{"compound": "monoclinic InGaO3", "space_group": "C2/m", "system": "(100) surface, 12.7 Å film", "method": "PBE+D3(BJ)", "EA [eV]": 5.0}